Calculated properties

Crystal & Symmetry & Functional & Result \\
\hline
Cs$_2$Se$_3$S$_2$ & C2/m & HSE & calculated E$_{gap}$ 0.00 eV \\
RbBi(SCN)4 & P21212 & r²SCAN shifted to the HSE06 gap & refractive index n$_a$ at 589 nm 1.97; refractive index at 589 nm for light polarized along b 2.37; refractive index along the c axis at 589 nm 2.23 \\